Simulation summary

Q: What does WC give for neutral B in an interstitial position (Bᵢ) in BaAgZn₂ (space group R3̄m) (32 atoms per supercell)?
A: The density of states within about 0.4 eV of the Fermi energy is 0.562 states/eV per atom.

Task: estimate the DFT (r2SCAN) result for NaMgCuF₆ (space group P312).
Answer: cell parameter a 5.110 Å and c 4.857 Å

Task: estimate the r2SCAN+SOC result for a neutral Ge-on-Mo antisite defect (Ge_Mo) (next to 10 Si) in W₂Mo₂GeSi₇ (space group P4mm) (48-atom supercell, elemental reference states) (remark: doubtful: it includes the strain energy of another functional's geometry).
Answer: E_form 6.56 eV

Q: What does DFT (PBEsol) give for Ba-site La (La_Ba) in BaB₆ (space group Pm3̄m) (sublattice concentration 1/4)?
A: The computed energy separation between the highest filled and lowest empty states is 0.000 eV.

Task: estimate the DFT (PBEsol) result for Ru-site Ir (Ir_Ru) in Mn₄RuCo₃ (space group Pmmm) (sublattice concentration 1/4).
Answer: cell parameter a 2.843 Å, b 4.053 Å, c 8.068 Å, average distance from the impurity site to the 14 nearest atoms 2.662 Å and change in cell volume per atom 0.423 %

Task: estimate the MACE-MPA-0 (machine-learned potential) result for a neutral O interstitial in HfNbTi2O8 (space group C222) (36-atom cell, from the pure elements).
Answer: E_form -2.11 eV

Task: estimate the SCAN result for a neutral Sn-site vacancy (V_Sn) (site 5 of 6) in Sn₃Ge₃Si (space group Cm) (42-atom supercell, elemental reference states) (remark: doubtful: it includes the strain energy of another functional's geometry).
Answer: E_form 1.83 eV

Task: estimate the r2SCAN+rVV10 result for a (100)-oriented surface of NaAgIn₂Te₄ (space group I4̄2m) (slab thickness = 16.0 Å).
Answer: computed band gap 0.56 eV

Q: What does PET-OMAD-S (machine-learned potential) give for a neutral Ge interstitial in Ge11C (space group C2) (24-atom cell, Ge-rich)?
A: The E_form is 1.20 eV.

Q: What does EAM (force field) give for TiPtCoCu (space group P2₁/m) (remark: doubtful: the cell and its end members may not have kept one structure)?
A: The mixing energy relative to TiPtCu₂ and TiPtCo₂ in the P21/m structure is -5.083 meV/atom.

Task: estimate the PBEsol+DMFT result for a neutral O-site vacancy (V_O) (site 4 of 4) in HFeO₂ (space group P1) (32 atoms per supercell).
Answer: maximum dynamically screened moment of a d shell in the paramagnetic state 4.718 μB and max. instantaneous d moment 4.743 μB

Q: What does hybrid DFT (HSE06) give for a (010)-oriented surface of Ni₇In₃ (space group C2/m) (slab thickness = 3.8 Å)?
A: The computed band gap is 0.00 eV.

Q: What does hybrid DFT (HSE06) give for a neutral Sn-site vacancy (V_Sn) (site 2 of 2) in MgPbSn₄Se₆ (space group P2/m) (24-atom supercell, elemental reference states) (remark: doubtful: it includes the strain energy of another functional's geometry)?
A: The E_form is 0.71 eV.

Q: What does hybrid DFT (HSE06) give for a neutral Zn-site vacancy (V_Zn) (5-fold site) in Sr₂PtZn₃Ge₄ (space group P4̄m2) (30 atoms per supercell)?
A: The density of states within about 0.4 eV of the Fermi energy is 0.323 states/eV per atom.

Q: What does MS-PBEl give for a neutral In-site vacancy (V_In) (site 1 of 3) in In₃Ga₅P₆As₂ (space group R3m) (48-atom supercell, elemental reference states) (remark: doubtful: it includes the strain energy of another functional's geometry)?
A: The E_form is 3.27 eV.

Q: What does r2SCAN+SOC give for Sc substituting for Ti in TiWCoPt (space group Pmmm) (1 in 8)?
A: The density of states within about 0.4 eV of the Fermi energy is 0.828 states/eV per atom.

Q: What does DFT (PBEsol) give for Co₅PtAl₂ (space group Amm2)?
A: The cell parameter a is 4.096 Å, the b is 5.076 Å, the c is 8.971 Å, the crystallographic density D_x is 9.681 g/cm³, the mean nearest-neighbor separation is 2.461 Å and the average distance from Pt to its 12 nearest neighbors is 2.565 Å.

Task: estimate the DFT-LDA result for Hf5ZrVSb2 (space group Amm2) (remark: doubtful: it includes the strain energy of another functional's geometry).
Answer: formation enthalpy -0.37 eV per atom

Q: What does r2SCAN+rVV10 give for VPt₁₄Zn (space group P4/mmm)?
A: The density of states within about 0.4 eV of the Fermi energy is 1.025 states/eV per atom.

Q: What does DFT (PBEsol) give for Au-site In (In_Au) (site 1 of 3) in BaAu₃Ge (space group P4/nmm) (16.7% In-doped)?
A: The density of states within about 0.4 eV of the Fermi energy is 0.438 states/eV per atom.

Q: What does DFT (PBEsol) give for a (100)-oriented surface of MnFeSn₄ (space group I422) (slab thickness = 12.9 Å)?
A: The computed band gap is 0.00 eV.

Task: estimate the hybrid DFT (HSE06) result for O-site S (S_O) (next to 2 Bi) in Bi₆MoO₁₂ (space group R3̄) (4.17% S-doped).
Answer: computed widest gap in the density of states around E_F 3.018 eV and computed energy separation between the highest filled and lowest empty states 3.018 eV

Task: estimate the DFT (PBEsol) result for a (110)-oriented surface of Ag₃Al₅ (space group P4/mmm) (slab thickness = 10.1 Å).
Answer: surface energy 1.07 J m⁻²

Task: estimate the DFT (r2SCAN) result for a neutral Ni-site vacancy (v_Ni) (site 3 of 5) in VNi₁₄Ga (space group P4/mmm) (32 atoms per supercell) (remark: doubtful).
Answer: density of states within about 0.4 eV of the Fermi energy 1.001 states/eV per atom, spin polarization around the Fermi energy -61.62 %, total magnetic moment per cell 12.66 μB and maximum spin magnetic moment on a single atom 0.979 μB

Q: What does HSE12 give for the (100) surface of RhPt5 (space group Cmmm) (9.7 Å film)?
A: The density of states within about 0.2 eV of the Fermi energy is 0.887 states/eV per atom.

Task: estimate the r2SCAN+rVV10 result for 2H-WTe2 (space group P63/mmc).
Answer: cell parameter a 3.545 Å and c 14.24 Å

Task: estimate the AM05+U result for Mg₄ZnNi₃O₈ (space group P6̄m2).
Answer: computed band gap 1.75 eV

Q: What does DFT (PBEsol) give for Ru-site Ni (Ni_Ru) (next to 1 Hf and 7 Sc) in Sc₂HfRu₃ (space group P3̄m1) (sublattice concentration 1/18)?
A: The ΔE_sub is -0.26 eV.

Task: estimate the r2SCAN+rVV10 result for a (010)-oriented surface of MnFe₃Co₂ (space group Cmmm) (slab thickness = 11.9 Å).
Answer: density of states within about 0.2 eV of the Fermi energy 0.663 states/eV per atom, spin polarization around the Fermi energy -48.74 % and maximum spin magnetic moment on a single atom 3.258 μB

Q: What does HSE03 give for a (001)-oriented surface of Sr₄Ag (space group I4/m) (slab thickness = 6.0 Å)?
A: The vacuum work function is 2.76 eV.

Q: What does r2SCAN+rVV10 give for a (101̄0)-oriented surface of YNi₄GaAl₂ (space group R3̄m) (slab thickness = 4.6 Å)?
A: The density of states within about 0.2 eV of the Fermi energy is 0.604 states/eV per atom.

Q: What does DFT (r2SCAN) give for ZrTiC (space group C2/m)?
A: The density of states within about 0.2 eV of the Fermi energy is 0.642 states/eV per atom.